(100) Nb1 Pd1 Ta1 surface (P4/nmm), film thickness 4.9 Å; WC; density of states within about 0.2 eV of the Fermi level 1.071 states/eV per atom
BaCa2Mg (P4/mmm), Zn substituting for Mg, 1 in 8; r2SCAN; substitution energy -0.18 eV
As7 Ga4 In4 Sb1 (Pm), Pb-on-In substitution (site 4 of 4), site fraction 1/8; PBEsol; calculated gap between filled and empty levels 0.000 eV
(110) double perovskite Ba2CaTeO6 surface, film thickness 11.8 Å; BLYP; ionization energy 5.14 eV
HfCoAs (Pnma), (100) surface, 9.6 Å film; mBEEF (remark: doubtful: it includes the strain energy of another functional's geometry); surface energy 2.13 J/m²
TaSn (P213), (001) surface, 13.5 Å film; r2SCAN; density of states within about 0.2 eV of the Fermi level 0.444 states/eV per atom
(110) Cu1 Sc1 Se2 surface (C2/m), film thickness 11.1 Å; HSE12s; ionization energy 5.96 eV
PdSe (P42/mmc); HSE06 (remark: doubtful: it includes the strain energy of another functional's geometry); formation energy -0.52 eV per atom
(100) Au1 Ca1 In1 surface (Pnma), film thickness 3.6 Å; HSE06; calculated band gap 0.00 eV
(110) Ru3 Sc4 Si1 surface (P4/mmm), film thickness 11.4 Å; optB88-vdW; calculated band gap 0.00 eV
(110) Cu1 Pt2 Ti1 surface (P4/mmm), film thickness 6.8 Å; r2SCAN+SOC; surface energy 1.56 J/m²
K3 Mn2 O8 (R-3m), neutral O vacancy defect (2-fold site), 26-atom simulation cell; PBEsol; density of states within about 0.4 eV of the Fermi level 0.473 states/eV per atom; spin polarisation near the Fermi level 68.03 %; net spin moment of the cell 4 μB; largest spin moment on one atom 1.637 μB